{"formula": "CaMg2Ga2N4", "sg": "Cm", "case": "on the lattice of CaMg2Al2N4", "xc": "r2SCAN meta-GGA", "remark": "without LO-TO splitting", "maximum zone-center phonon frequency (no LO-TO splitting) [cm-1]": 795}
{"formula": "In2P2S2Te5Se", "sg": "P1", "case": "+1% uniaxial strain along [010], other dimensions held", "xc": "r2SCAN meta-GGA", "lowest q = 0 optical phonon frequency ν_opt (minus sign if imaginary) [cm-1]": 29.15}